Calculated properties

When Sr2TlAsI2 (space group P-6m2) (+2.25% biaxial strain in the (0001) plane) is calculated with PET-MAD-S 1.6 (machine-learned potential), the volume is 38.9 Å³ per atom. When ordered TiSi0.75Ge0.25 (space group P2/m) is calculated with PET-OMAD-S (machine-learned potential), the volume is 14.5 Å³ per atom.